{"formula": "ordered AgSn1.5Ge0.5Te3", "sg": "C2/m, monoclinic", "xc": "AM05", "remark": "doubtful: it includes the strain energy of another functional's geometry", "E_form [eV/atom]": -0.16}
{"formula": "Sc4Sb2Se9", "sg": "Cm, monoclinic", "xc": "HSE06+D3(BJ)", "theoretical Eg (direct) [eV]": 1.376}
{"formula": "BaLa2N2", "sg": "I4/mmm, tetragonal", "xc": "DFT (PBEsol)", "atomic volume [Å3/atom]": 25.7}
{"formula": "ordered Hg0.5Zn0.5S0.5Se0.5", "sg": "R3m, rhombohedral", "case": "-1.5% biaxial strain in the (0001) plane", "xc": "DFT-LDA", "strain energy [meV per atom]": 3.267, "mean in-plane stress σ∥ (positive = tensile) [GPa]": -1.531}
{"formula": "thiourea (CH4N2S)", "sg": "Pnma", "xc": "r2SCAN+D3(BJ)", "remark": "doubtful", "hole effective mass (harmonic mean over directions) [m_0]": 1.248}
{"formula": "Mg3Y2CuAu", "sg": "P1, triclinic", "xc": "SevenNet-l3i5 (machine-learned potential)", "E_form [eV/atom]": -0.33}
{"formula": "Cs3RbNa2BiAs", "sg": "P3m1", "xc": "DFT (PBEsol)", "E_form [eV/atom]": -0.35}
{"formula": "Gd4BiSbS4", "sg": "P4/mmm, tetragonal", "xc": "r2SCAN meta-GGA", "magnetic moment per atom [Bohr magnetons per atom]": 2.75}
{"formula": "Ru3Ni", "sg": "Pmm2, orthorhombic", "case": "-1.5% biaxial strain in the (001) plane", "xc": "WC", "theoretical electronic band gap [eV]": 0.00}
{"formula": "Co5Hg", "sg": "Cmmm", "xc": "DFT (PBEsol)", "frequency of the lowest Γ-point optical mode (negative values denote imaginary frequencies) [cm^-1]": 93.05}
{"formula": "ordered Y2AgIn0.5Ga0.5", "sg": "R-3m, rhombohedral", "xc": "r2SCAN meta-GGA", "E_form [eV/atom]": -0.53}
{"formula": "IrPtRh4Ni2Al8", "sg": "Imm2, orthorhombic", "xc": "SCAN", "density of states N(E) averaged over approximately EF ± 0.4 eV [states/eV per atom]": 0.438}
{"formula": "Zr2CN", "sg": "C2/m, monoclinic", "xc": "PET-OMAD-S (machine-learned potential)", "atomic volume [Å3/atom]": 12.2}
{"formula": "C14H4Se12", "sg": "P-1, triclinic", "xc": "r2SCAN+D3(BJ)-ATM", "remark": "doubtful: it includes the strain energy of another functional's geometry", "E_form [eV/atom]": 0.45}
{"formula": "BaPd2Ga", "sg": "R-3m", "case": "-0.5% biaxial strain in the (0001) plane", "xc": "DFT-LDA", "density of states N(E) averaged over approximately EF ± 0.2 eV [states/eV per atom]": 0.469, "average band velocity magnitude at EF [10⁵ m/s]": 5.211}
{"formula": "PdNi2Si2", "sg": "I4/mmm, tetragonal", "xc": "HSE06 hybrid DFT", "theoretical electronic band gap [eV]": 0.00}